crystal; symmetry; method; atomic volume [Å³ per atom]
Ag2Br3; #167; r2SCAN+rVV10; 26